Calculated properties

Q: What does r2SCAN give for Ge (P4$_{3}$2$_{1}$2) (at a temperature of 300 K)?
A: The lattice contribution to the thermal conductivity along a within one grain of size 100 nm is 6.1 W/m-K, the lattice thermal conductivity along the b axis within a single 100 nm grain is 6.1 W/m-K and the lattice thermal conductivity κ$_{L}$ of an individual 100 nm crystallite along the c axis is 3.9 W/m-K.

Task: estimate the r2SCAN result for ErS$_{2}$ (P2$_{1}$/c) (at a temperature of 300 K).
Answer: lattice contribution to the thermal conductivity along a within one grain of size 100 nm 1.7 W/m-K, lattice thermal conductivity along the b axis within a single 100 nm grain 2.1 W/m-K and lattice thermal conductivity κ$_{L}$ of an individual 100 nm crystallite along the c axis 1.9 W/m-K

Task: estimate the r2SCAN+rVV10 result for BaSb (P-6m2) (at 300 K).
Answer: lattice contribution to the thermal conductivity along a within one grain of size 100 nm 1.6 W/m-K, lattice thermal conductivity along the b axis within a single 100 nm grain 1.6 W/m-K and lattice thermal conductivity κ$_{L}$ of an individual 100 nm crystallite along the c axis 1.3 W/m-K

Q: What does r2SCAN give for CoU$_{2}$S$_{5}$ (C2/c) (at a temperature of 300 K)?
A: The lattice contribution to the thermal conductivity along a within one grain of size 100 nm is 1.0 W/m-K, the lattice thermal conductivity along the b axis within a single 100 nm grain is 0.82 W/m-K and the lattice thermal conductivity κ$_{L}$ of an individual 100 nm crystallite along the c axis is 1.0 W/m-K.

Q: What does r2SCAN give for Sr$_{2}$P$_{2}$TeO$_{9}$ (P$\bar{1}$) (at a temperature of 600 K)?
A: The lattice contribution to the thermal conductivity along a within one grain of size 100 nm is 0.85 W/m-K, the lattice thermal conductivity along the b axis within a single 100 nm grain is 1.1 W/m-K and the lattice thermal conductivity κ$_{L}$ of an individual 100 nm crystallite along the c axis is 0.95 W/m-K.

Task: estimate the r2SCAN result for Y$_{6}$IrO$_{12}$ (R$\bar{3}$) (at a temperature of 300 K).
Answer: lattice contribution to the thermal conductivity along a within one grain of size 100 nm 3.3 W/m-K, lattice thermal conductivity along the b axis within a single 100 nm grain 3.3 W/m-K and lattice thermal conductivity κ$_{L}$ of an individual 100 nm crystallite along the c axis 4.1 W/m-K

Q: What does r2SCAN+rVV10 give for BaIn$_{2}$Te$_{2}$Se$_{2}$ (Cccm) (at a temperature of 300 K)?
A: The lattice contribution to the thermal conductivity along a within one grain of size 100 nm is 1.4 W/m-K, the lattice thermal conductivity along the b axis within a single 100 nm grain is 0.89 W/m-K and the lattice thermal conductivity κ$_{L}$ of an individual 100 nm crystallite along the c axis is 0.73 W/m-K.

Q: What does r2SCAN+rVV10 give for CrMo$_{2}$Se$_{4}$S$_{2}$ (Pc) (at a temperature of 600 K) (remark: metallic, and in good metals electrons carry most of the heat; the lattice part leaves out scattering by electrons, so may be too high)?
A: The lattice contribution to the thermal conductivity along a within one grain of size 100 nm is 0.42 W/m-K, the lattice thermal conductivity along the b axis within a single 100 nm grain is 14 W/m-K and the lattice thermal conductivity κ$_{L}$ of an individual 100 nm crystallite along the c axis is 13 W/m-K.

Task: estimate the r2SCAN+U result for ZnNi$_{4}$O$_{5}$ (C2/m) (at a temperature of 600 K).
Answer: lattice contribution to the thermal conductivity along a within one grain of size 100 nm 5.6 W/m-K, lattice thermal conductivity along the b axis within a single 100 nm grain 6.2 W/m-K and lattice thermal conductivity κ$_{L}$ of an individual 100 nm crystallite along the c axis 5.5 W/m-K

Task: estimate the r2SCAN result for MnSc$_{2}$ZrS$_{6}$ (R3) (at a temperature of 600 K).
Answer: lattice contribution to the thermal conductivity along a within one grain of size 100 nm 1.3 W/m-K, lattice thermal conductivity along the b axis within a single 100 nm grain 1.3 W/m-K and lattice thermal conductivity κ$_{L}$ of an individual 100 nm crystallite along the c axis 1.4 W/m-K

Task: estimate the r2SCAN+rVV10 result for In2Ga3As3S3 (Pmm2) (at 600 K).
Answer: lattice contribution to the thermal conductivity along a within one grain of size 100 nm 2.6 W/m-K, lattice thermal conductivity along the b axis within a single 100 nm grain 0.85 W/m-K and lattice thermal conductivity κ$_{L}$ of an individual 100 nm crystallite along the c axis 1.2 W/m-K

Task: estimate the r2SCAN result for GeO (P2$_{1}$2$_{1}$2$_{1}$) (at a temperature of 300 K).
Answer: lattice contribution to the thermal conductivity along a within one grain of size 100 nm 2.1 W/m-K, lattice thermal conductivity along the b axis within a single 100 nm grain 1.9 W/m-K and lattice thermal conductivity κ$_{L}$ of an individual 100 nm crystallite along the c axis 2.1 W/m-K